compound; symmetry; case; functional; remark; result
KZnP; -; slab model of the (11-20) surface, about 8 Å thick, with rubidium in place of the outermost potassium; N12-SX; -; ionization energy 3.7 eV
trigonal Co6Al5CdSi3; P31m, no. 157; long dopant–dopant distance; OFR2; doubtful: it includes the strain energy of another functional's geometry; E_int of the pair (< 0 for attraction) -0.012 eV
(1 0 0)-oriented orthorhombic LaNi2GeN surface; Cmcm, no. 63; film 5.5 angstroms in thickness; r2SCAN; -; surface energy per unit area 1.7 J/m^2
Sc3Zn4Si2; P-62m; -; MACE-MPA-0 (machine-learned potential); -; ΔHf -0.6 eV per atom
monoclinic Hg2PCl2; C2/m, no. 12; substitutional C on the P site, 1 of 6 replaced; LDA; -; "theoretical largest eigenvalue gap in the neighborhood of the Fermi level 1.515 eV; theoretical electronic gap between occupied and empty levels 0.000 eV"
triclinic Bi2Sb4Se3Te6; P1, no. 1; substitutional As on the Se site (next to 1 Bi and 5 Sb), 1 of 6 replaced; rSCAN; doubtful: it includes the strain energy of another functional's geometry; substitution energy E_sub 1.2 eV
(1 1 0)-oriented monoclinic Ta3Mo8 surface; C2/m, no. 12; film 8.3 angstroms in thickness; HSE06; -; density of states within about 0.2 eV of the Fermi energy 0.550 states/eV per atom
tetragonal Sc4MoAl3; I4/mmm, no. 139; substitutional Ti on the Sc site, Ti doping level: 12.5%; PBEsol; doubtful: the average over energy may be far from the value at the Fermi level itself, and can even change the other way; density of states within about 0.4 eV of the Fermi energy 0.542 states/eV per atom
HfS3; P21/m; Bi substituting for S (site 3 of 3), 1 in 24; DD-RSH-CAM; -; "theoretical electronic gap between occupied and empty levels 0.781 eV; total spin magnetic moment of the cell 1 μB; largest local magnetic moment (spin contribution) 0.291 μB"
hexagonal TaWCN; P-6m2, no. 187; -; PBEsol; -; mean atomic volume 11 Å^3/atom
tetragonal AgAuCu2In8; I4/mmm, no. 139; -; SevenNet-l3i5 (machine-learned potential); -; "polycrystalline shear modulus in the Voigt-Reuss-Hill approximation 10.76 GPa; polycrystalline Young's modulus (Hill) 30.23 GPa; maximum zone-centre phonon frequency ω_max of the modelled cell 137.9 cm⁻¹; AuCuIn4–AgCuIn4 mixing energy (P4/mmm endmembers as reference) -0.788 meV/atom; νH 0.405; longitudinal sound velocity vl (polycrystalline) 2.918 km/s"
B2 VRu; -; -; WC; -; "density of states within about 0.2 eV of the Fermi energy 1.664 states/eV per atom; avg. Fermi velocity vF 3.012 10⁵ m/s"